We ran PET-MAD-S 1.6 (machine-learned potential) on the cubic ScZrIrAg (110) surface (F4̄3m, No. 216) (7.0 Å film) and found that its surface formation energy is 1.42 J/m².

We ran DFT-PBEsol on the tetragonal Ti₄Nb₄Rh (110) surface (I4/mmm, No. 139) (13.6 Å film) and found that its vacuum work function is 4.79 eV.

When the neutral point defect v_S (next to 3 Hg and 1 Zn) in monoclinic ordered Hg₀.₅Zn₀.₅S₀.₅Se₀.₅ (Pm, No. 6) (32-atom cell, from the pure elements) is calculated with N12 (remark: doubtful: it includes the strain energy of another functional's geometry), the formation energy E_f is 1.34 eV.

When the tetragonal Li₂BaAs₂ (100) surface (I4/mmm, No. 139) (11.2 Å film) is calculated with DFT-HSE06, the ionization energy is 2.87 eV.

We ran SG4 on orthorhombic ordered AlP₀.₂As₀.₂Sb₀.₆ (Imm2, No. 44) (remark: doubtful: it includes the strain energy of another functional's geometry) and found that its enthalpy of formation is -0.15 eV per atom.

We ran DFT-PBEsol on the (11-20) surface of HgZn4SeTe4 (R3m) (8.6 Å film) and found that its surface formation energy is 0.24 J/m².

When cubic Ti₆In₂Se (Fm3̄m, No. 225) is calculated with DFT-PBEsol, the volume per atom is 18.3 Å^3/atom.

We ran DFT-PBEsol on the tetragonal Y₅PtAu₄ (101) surface (P4/mmm, No. 123) (3.5 Å film) and found that its calculated Eg is 0.00 eV.